DFT results

Compound	Case	Functional	Remark	Result
a-InGaO (In:Ga = 2:1)	O atom (bonded to 1 In and 2 Ga; 2.71 Å from the defect) at an O vacancy holding one H (charge -1; as H on metal; the missing O was bonded to 1 In and 2 Ga; nearest metals In at 1.5 Å, Ga at 2.1 Å, Ga at 2.1 Å, In at 3.2 Å and Ga at 3.4 Å)	DFT-r2SCAN	not checked against measurements; a learned potential made the glass; the structure isn't a minimum in HSE06; it may ionize in a larger cell; metals trap two of the electrons, and in HSE06 such forms are almost never as stable as charge +1; without the cell's charged background, about 0.2 eV higher per unit of positive charge; with the core hole its sign may differ	initial-state O 1s binding-energy shift (relative to its element's mean in the defect-free film) -0.59 eV; initial-state O 1s binding-energy shift (relative to the same atom without the defect) 0.06 eV
a-InGaO (In:Ga = 1:2)	O atom (bonded to 1 In and 2 Ga; 2.65 Å from the defect) at an O vacancy holding two H (charge 0; as two H on metals; the missing O was bonded to 3 Ga; nearest metals Ga at 1.9 Å, Ga at 2.3 Å, Ga at 2.7 Å, Ga at 3.0 Å and Ga at 3.3 Å)	DFT-r2SCAN	not checked against measurements; a learned potential made the glass; includes a lasting rearrangement of the glass; with the core hole its sign may differ	initial-state O 1s binding-energy shift (relative to its element's mean in the defect-free film) -0.20 eV; initial-state O 1s binding-energy shift (relative to the same atom without the defect) -0.35 eV
amorphous Ga-Zn oxide (Ga:Zn = 1:5)	O atom (bonded to 1 Ga and 3 Zn; 3.45 Å from the defect) at an O vacancy holding one H (charge -1; as H on metal; the missing O was bonded to 4 Zn; nearest metals Zn at 1.6 Å, Zn at 1.8 Å, Zn at 2.1 Å, Zn at 2.3 Å and Zn at 3.1 Å)	DFT-r2SCAN	not checked against measurements; a learned potential made the glass; it may ionize in a larger cell; metals trap two of the electrons, and in HSE06 such forms are almost never as stable as charge +1; without the cell's charged background, about 0.2 eV higher per unit of positive charge; with the core hole its sign may differ	initial-state O 1s binding-energy shift (relative to its element's mean in the defect-free film) 0.24 eV; initial-state O 1s binding-energy shift (relative to the same atom without the defect) -0.40 eV
amorphous In-Ga-Zn oxide (In:Ga:Zn = 10:1:1)	O atom (bonded to 4 In; 3.85 Å from the defect) at an O vacancy holding one H (charge -1; as H on metal; the missing O was bonded to 4 In; nearest metals In at 1.7 Å, In at 1.9 Å, In at 2.6 Å, In at 2.6 Å and In at 4.0 Å)	DFT-r2SCAN	not checked against measurements; a learned potential made the glass; it may ionize in a larger cell; metals trap two of the electrons, and in HSE06 such forms are almost never as stable as charge +1; without the cell's charged background, about 0.2 eV higher per unit of positive charge; with the core hole its sign may differ	initial-state O 1s binding-energy shift (relative to its element's mean in the defect-free film) 0.30 eV; initial-state O 1s binding-energy shift (relative to the same atom without the defect) -0.18 eV
a-GaZnO (Ga:Zn = 1:2)	O atom (bonded to 1 Ga and 2 Zn; 3.77 Å from the defect) at an O vacancy holding one H (charge +1; as H on metal; the missing O was bonded to 1 Ga and 3 Zn; nearest metals Zn at 1.7 Å, Zn at 2.3 Å, Zn at 2.5 Å, Zn at 2.6 Å and Ga at 3.3 Å)	DFT-r2SCAN	not checked against measurements; a learned potential made the glass; includes a lasting rearrangement of the glass; without the cell's charged background, about 0.2 eV higher per unit of positive charge; with the core hole its sign may differ	initial-state O 1s binding-energy shift (relative to its element's mean in the defect-free film) -0.05 eV; initial-state O 1s binding-energy shift (relative to the same atom without the defect) 0.35 eV
a-GaZnO (Ga:Zn = 1:1)	O atom (bonded to 1 Ga and 3 Zn; 2.95 Å from the defect) at an O vacancy holding two H (charge +2; as one H on metal and a hydroxyl; the missing O was bonded to 2 Ga and 1 Zn; nearest metals Ga at 1.8 Å, Zn at 2.2 Å, Ga at 2.9 Å, Zn at 3.1 Å and Ga at 3.2 Å)	DFT-r2SCAN	not checked against measurements; a learned potential made the glass; without the cell's charged background, about 0.2 eV higher per unit of positive charge; with the core hole its sign may differ	initial-state O 1s binding-energy shift (relative to its element's mean in the defect-free film) 0.79 eV; initial-state O 1s binding-energy shift (relative to the same atom without the defect) 0.14 eV
a-GaZnO (Ga:Zn = 5:1)	O atom (bonded to 2 Ga and 1 Zn; 2.99 Å from the defect) at an O vacancy holding one H (charge -1; as H on metal; the missing O was bonded to 3 Ga; nearest metals Ga at 1.9 Å, Ga at 2.0 Å, Ga at 2.5 Å, Ga at 2.9 Å and Zn at 3.0 Å)	DFT-r2SCAN	not checked against measurements; a learned potential made the glass; metals trap two of the electrons; includes a lasting rearrangement of the glass; without the cell's charged background, about 0.2 eV higher per unit of positive charge; with the core hole its sign may differ	initial-state O 1s binding-energy shift (relative to its element's mean in the defect-free film) 0.45 eV; initial-state O 1s binding-energy shift (relative to the same atom without the defect) -0.03 eV
low-density amorphous InGaZnO₄ (5.24 g/cm³)	O atom (bonded to 1 In, 2 Ga and 1 Zn; to 1 In, 1 Ga and 2 Zn without the defect; 2.65 Å from the defect) at an O vacancy holding one H (charge -1; as H on metal; the missing O was bonded to 2 In and 1 Zn; nearest metals In at 1.5 Å, In at 1.8 Å, Zn at 2.1 Å, Ga at 3.3 Å and Zn at 3.5 Å)	DFT-r2SCAN	not checked against measurements; a learned potential made the glass; it may ionize in a larger cell; metals trap two of the electrons, and in HSE06 such forms are almost never as stable as charge +1; without the cell's charged background, about 0.2 eV higher per unit of positive charge; with the core hole its sign may differ	initial-state O 1s binding-energy shift (relative to its element's mean in the defect-free film) -0.46 eV; initial-state O 1s binding-energy shift (relative to the same atom without the defect) -0.01 eV
a-InGaO (In:Ga = 1:5)	O atom (bonded to 2 In and 1 Ga; 3.82 Å from the defect) at interstitial H (charge -1; as a hydroxyl; nearest metals Ga at 2.5 Å, In at 2.7 Å, Ga at 2.7 Å, Ga at 2.9 Å and Ga at 2.9 Å)	DFT-r2SCAN	not checked against measurements; a learned potential made the glass; metals trap two of the electrons, and in HSE06 such forms are almost never as stable as charge +1; without the cell's charged background, about 0.2 eV higher per unit of positive charge; with the core hole its sign may differ	initial-state O 1s binding-energy shift (relative to its element's mean in the defect-free film) -0.48 eV; initial-state O 1s binding-energy shift (relative to the same atom without the defect) 0.06 eV
amorphous oxide with a metal composition of In:Ga:Zn = 4:1:1	O atom (bonded to 2 In and 1 Ga; 2.85 Å from the defect) at an O vacancy holding one H (charge +1; as H on metal; the missing O was bonded to 3 In; nearest metals In at 2.1 Å, In at 2.2 Å, In at 2.9 Å, In at 3.7 Å and In at 3.7 Å)	DFT-r2SCAN	not checked against measurements; a learned potential made the glass; without the cell's charged background, about 0.2 eV higher per unit of positive charge; with the core hole its sign may differ	initial-state O 1s binding-energy shift (relative to its element's mean in the defect-free film) 0.24 eV; initial-state O 1s binding-energy shift (relative to the same atom without the defect) -0.11 eV
amorphous oxide with a metal composition of In:Ga:Zn = 2:3:1	O atom (bonded to 3 In and 1 Ga; 3.08 Å from the defect) at an O vacancy holding two H (charge +2; as one H on metal and a hydroxyl; the missing O was bonded to 1 In and 2 Ga; nearest metals Ga at 1.9 Å, In at 2.1 Å, Ga at 2.5 Å, In at 3.1 Å and Ga at 3.5 Å)	DFT-r2SCAN	not checked against measurements; a learned potential made the glass; without the cell's charged background, about 0.2 eV higher per unit of positive charge; with the core hole its sign may differ	initial-state O 1s binding-energy shift (relative to its element's mean in the defect-free film) 1.14 eV; initial-state O 1s binding-energy shift (relative to the same atom without the defect) 0.42 eV
a-InGaO (In:Ga = 3:1)	O atom (bonded to 3 In and 1 Ga; 3.99 Å from the defect) at interstitial H (charge +1; as a hydroxyl; nearest metals Ga at 2.2 Å, In at 2.6 Å, In at 2.6 Å, In at 2.7 Å and In at 2.7 Å)	DFT-r2SCAN	not checked against measurements; a learned potential made the glass; without the cell's charged background, about 0.2 eV higher per unit of positive charge; with the core hole its sign may differ	initial-state O 1s binding-energy shift (relative to its element's mean in the defect-free film) 0.17 eV; initial-state O 1s binding-energy shift (relative to the same atom without the defect) 0.31 eV
amorphous oxide with a metal composition of In:Ga:Zn = 3:2:1	O atom (bonded to 2 In and 1 Ga; 3.01 Å from the defect) at an O vacancy (charge 0; the missing O was bonded to 2 In, 1 Ga and 1 Zn; nearest metals Zn at 1.5 Å, Ga at 1.7 Å, In at 2.2 Å, In at 2.7 Å and In at 3.2 Å)	DFT-r2SCAN	not checked against measurements; a learned potential made the glass; with the core hole its sign may differ	initial-state O 1s binding-energy shift (relative to its element's mean in the defect-free film) -0.03 eV; initial-state O 1s binding-energy shift (relative to the same atom without the defect) 0.06 eV
amorphous In-Ga-Zn oxide (In:Ga:Zn = 1:2:1)	O atom (bonded to 3 Ga; 3.35 Å from the defect) at interstitial H (charge -1; as a hydroxyl; nearest metals Zn at 2.3 Å, Zn at 2.4 Å, Ga at 2.6 Å, Zn at 2.8 Å and Ga at 3.1 Å)	DFT-r2SCAN	not checked against measurements; a learned potential made the glass; metals trap two of the electrons, and in HSE06 such forms are almost never as stable as charge +1; without the cell's charged background, about 0.2 eV higher per unit of positive charge; with the core hole its sign may differ	initial-state O 1s binding-energy shift (relative to its element's mean in the defect-free film) 0.82 eV; initial-state O 1s binding-energy shift (relative to the same atom without the defect) 0.16 eV
amorphous oxide with a metal composition of In:Ga:Zn = 2:1:2	O atom (bonded to 1 In, 1 Ga and 2 Zn; 2.58 Å from the defect) at an O vacancy holding one H (charge -1; as H on metal; the missing O was bonded to 1 In, 1 Ga and 1 Zn; nearest metals Ga at 1.8 Å, Zn at 1.9 Å, Zn at 2.5 Å, In at 2.7 Å and Ga at 3.6 Å)	DFT-r2SCAN	not checked against measurements; a learned potential made the glass; it may ionize in a larger cell; metals trap two of the electrons, and in HSE06 such forms are almost never as stable as charge +1; without the cell's charged background, about 0.2 eV higher per unit of positive charge; with the core hole its sign may differ	initial-state O 1s binding-energy shift (relative to its element's mean in the defect-free film) -0.52 eV; initial-state O 1s binding-energy shift (relative to the same atom without the defect) -0.31 eV
amorphous oxide with a metal composition of In:Ga:Zn = 5:1:3	O atom (bonded to 2 In and 2 Zn; to 2 In and 1 Zn without the defect; 3.43 Å from the defect) at interstitial H (charge -1; as a hydroxyl; nearest metals Zn at 2.5 Å, Zn at 2.8 Å, In at 2.8 Å, In at 2.8 Å and Zn at 2.8 Å)	DFT-r2SCAN	not checked against measurements; a learned potential made the glass; it may ionize in a larger cell; metals trap two of the electrons, and in HSE06 such forms are almost never as stable as charge +1; includes a lasting rearrangement of the glass; without the cell's charged background, about 0.2 eV higher per unit of positive charge; with the core hole its sign may differ	initial-state O 1s binding-energy shift (relative to its element's mean in the defect-free film) 0.49 eV; initial-state O 1s binding-energy shift (relative to the same atom without the defect) 0.78 eV
a-InGaO (In:Ga = 1:1)	O atom (bonded to 2 In and 1 Ga; 3.82 Å from the defect) at interstitial H (charge -1; as a hydroxyl; nearest metals Ga at 2.4 Å, Ga at 2.6 Å, Ga at 2.6 Å, In at 2.7 Å and In at 3.4 Å)	DFT-r2SCAN	not checked against measurements; a learned potential made the glass; metals trap two of the electrons, and in HSE06 such forms are almost never as stable as charge +1; without the cell's charged background, about 0.2 eV higher per unit of positive charge; with the core hole its sign may differ	initial-state O 1s binding-energy shift (relative to its element's mean in the defect-free film) 0.01 eV; initial-state O 1s binding-energy shift (relative to the same atom without the defect) 0.12 eV
a-InZnO (In:Zn = 5:1)	O atom (bonded to 4 In; 3.88 Å from the defect) at interstitial H (charge -1; as a hydroxyl; nearest metals Zn at 2.5 Å, Zn at 2.6 Å, In at 2.7 Å, In at 2.7 Å and In at 2.8 Å)	DFT-r2SCAN	not checked against measurements; a learned potential made the glass; it may ionize in a larger cell; metals trap two of the electrons, and in HSE06 such forms are almost never as stable as charge +1; without the cell's charged background, about 0.2 eV higher per unit of positive charge; with the core hole its sign may differ	initial-state O 1s binding-energy shift (relative to its element's mean in the defect-free film) 0.23 eV; initial-state O 1s binding-energy shift (relative to the same atom without the defect) 0.20 eV
amorphous oxide with a metal composition of In:Ga:Zn = 1:1:2	O atom (bonded to 3 In; to 4 In without the defect; 2.98 Å from the defect) at an O vacancy holding one H (charge -1; as H on metal; the missing O was bonded to 2 In and 2 Zn; nearest metals Zn at 1.7 Å, Zn at 2.0 Å, In at 2.1 Å, In at 2.1 Å and In at 3.1 Å)	DFT-r2SCAN	not checked against measurements; a learned potential made the glass; it may ionize in a larger cell; metals trap two of the electrons, and in HSE06 such forms are almost never as stable as charge +1; without the cell's charged background, about 0.2 eV higher per unit of positive charge; with the core hole its sign may differ	initial-state O 1s binding-energy shift (relative to its element's mean in the defect-free film) -0.47 eV; initial-state O 1s binding-energy shift (relative to the same atom without the defect) -0.14 eV
amorphous oxide with a metal composition of In:Ga:Zn = 3:1:2	O atom (bonded to 1 In and 2 Ga; 3.64 Å from the defect) at interstitial H (charge -1; as H on metal; nearest metals Zn at 1.6 Å, Zn at 1.8 Å, Zn at 3.0 Å, Zn at 3.6 Å and Ga at 3.7 Å)	DFT-r2SCAN	not checked against measurements; a learned potential made the glass; usually not the lowest form at this charge; includes a lasting rearrangement of the glass; without the cell's charged background, about 0.2 eV higher per unit of positive charge; with the core hole its sign may differ	initial-state O 1s binding-energy shift (relative to its element's mean in the defect-free film) 0.23 eV; initial-state O 1s binding-energy shift (relative to the same atom without the defect) 0.11 eV
amorphous In-Ga-Zn oxide (In:Ga:Zn = 2:1:3)	O atom (bonded to 3 In and 1 Zn; 3.64 Å from the defect) at an O vacancy (charge +2; the missing O was bonded to 3 In and 1 Zn; nearest metals In at 2.2 Å, Zn at 2.4 Å, In at 2.4 Å, In at 2.5 Å and Zn at 2.8 Å)	DFT-r2SCAN	not checked against measurements; a learned potential made the glass; without the cell's charged background, about 0.2 eV higher per unit of positive charge; with the core hole its sign may differ	initial-state O 1s binding-energy shift (relative to its element's mean in the defect-free film) 0.36 eV; initial-state O 1s binding-energy shift (relative to the same atom without the defect) 0.07 eV
a-InZnO (In:Zn = 1:5)	O atom (neighbours Zn at 1.84 Å (which has 4 O), Zn at 1.98 Å (4 O), Zn at 2.05 Å (5 O), In at 2.16 Å (6 O)), defect-free, quenched sample 3	DFT-r2SCAN	not checked against measurements; a learned potential made the glass	initial-state O 1s binding-energy shift (relative to its element's mean in the defect-free film) -0.72 eV
a-InZnO (In:Zn = 2:1)	O atom (bonded to 4 In; 2.77 Å from the defect) at interstitial H (charge -1; as H on metal; nearest metals In at 1.8 Å, Zn at 2.2 Å, Zn at 2.5 Å, In at 2.7 Å and In at 3.0 Å)	DFT-r2SCAN	not checked against measurements; a learned potential made the glass; usually not the lowest form at this charge; includes a lasting rearrangement of the glass; without the cell's charged background, about 0.2 eV higher per unit of positive charge; with the core hole its sign may differ	initial-state O 1s binding-energy shift (relative to its element's mean in the defect-free film) -0.17 eV; initial-state O 1s binding-energy shift (relative to the same atom without the defect) 0.05 eV
amorphous In-Zn oxide (In:Zn = 1:2)	O atom (bonded to 1 In and 3 Zn; 3.28 Å from the defect) at an O vacancy with two H 4.1 and 4.2 Å away (charge 0; as two H on metals; the missing O was bonded to 4 In; the metals nearest to the vacant site are In at 2.3 Å, In at 2.6 Å, In at 2.6 Å, In at 2.8 Å and Zn at 3.0 Å)	DFT-r2SCAN	not checked against measurements; a learned potential made the glass; with the core hole its sign may differ	initial-state O 1s binding-energy shift (relative to its element's mean in the defect-free film) 0.32 eV; initial-state O 1s binding-energy shift (relative to the same atom without the defect) 0.00 eV
amorphous In-Ga-Zn oxide (In:Ga:Zn = 1:4:1)	O atom (neighbours Ga at 1.81 Å (which has 4 O), Zn at 1.89 Å (4 O), Zn at 1.98 Å (5 O)), defect-free, quenched sample 5	DFT-r2SCAN	not checked against measurements; a learned potential made the glass	initial-state O 1s binding-energy shift (relative to its element's mean in the defect-free film) -0.44 eV
a-GaZnO (Ga:Zn = 2:1)	O atom (bonded to 2 Ga and 1 Zn; 3.08 Å from the defect) at an O vacancy holding one H (charge +1; as H on metal; the missing O was bonded to 2 Ga and 2 Zn; nearest metals Zn at 1.9 Å, Ga at 1.9 Å, Zn at 2.4 Å, Ga at 2.4 Å and Zn at 3.4 Å)	DFT-r2SCAN	not checked against measurements; a learned potential made the glass; without the cell's charged background, about 0.2 eV higher per unit of positive charge; with the core hole its sign may differ	initial-state O 1s binding-energy shift (relative to its element's mean in the defect-free film) 0.38 eV; initial-state O 1s binding-energy shift (relative to the same atom without the defect) -0.10 eV
amorphous oxide with a metal composition of In:Ga:Zn = 2:1:1	O atom (bonded to 3 In and 1 Ga; 3.32 Å from the defect) at an O vacancy holding one H (charge -1; as H on metal; the missing O was bonded to 1 In, 1 Ga and 1 Zn; nearest metals Ga at 1.5 Å, In at 1.9 Å, Zn at 2.4 Å, Ga at 3.4 Å and Ga at 3.6 Å)	DFT-r2SCAN	not checked against measurements; a learned potential made the glass; it may ionize in a larger cell; metals trap two of the electrons, and in HSE06 such forms are almost never as stable as charge +1; without the cell's charged background, about 0.2 eV higher per unit of positive charge; with the core hole its sign may differ	initial-state O 1s binding-energy shift (relative to its element's mean in the defect-free film) -0.18 eV; initial-state O 1s binding-energy shift (relative to the same atom without the defect) -0.23 eV